cubic tungsten zinc oxide (W₂ZnO₄) (space group Fd-3m) / PET-MAD-S 1.6 (machine-learned potential) / lowest zone-center optical phonon frequency (negative if imaginary): -507.7 cm-1
BaTaN2 (space group R-3m) / HISS / lowest zone-center optical phonon frequency (negative if imaginary): 71.08 cm-1
monoclinic scandium indium aluminum nitride (ScInAl₂N₄) (space group C2/m) / r²SCAN / lowest zone-center optical phonon frequency (negative if imaginary): 169.3 cm-1 / κl,avg (300 K): 12.90 W/mK / average κL at 300 K (isotopically pure): 12.91 W/mK
monoclinic nickel platinum silver oxide (NiPtAg₂O₄) (space group P2/m), +3% [010] uniaxial strain / GGA-PBEsol / lowest zone-center optical phonon frequency (negative if imaginary): 16.25 cm-1
orthorhombic YGa intermetallic (space group Cmcm) / GGA-PBEsol / lowest zone-center optical phonon frequency (negative if imaginary): 98.00 cm-1 / e-ph coupling constant: 0.424 / electron mean free path at 300 K: 3.382 nm
hexagonal lithium calcium arsenide (LiCaAs) (space group P-6m2) / GGA-PBEsol / lowest zone-center optical phonon frequency (negative if imaginary): 103.2 cm-1
tetragonal mercury zinc sulfide (Hg₄ZnS₅) (space group I-4m2), +1% [100] uniaxial strain, lateral dimensions fixed / GGA-PBEsol / lowest zone-center optical phonon frequency (negative if imaginary): 22.74 cm-1
monoclinic strontium tungsten oxide (SrW₂O₆) (space group C2/m), (001)-plane biaxial strain: -1.5% / HSE / lowest zone-center optical phonon frequency (negative if imaginary): 111.9 cm-1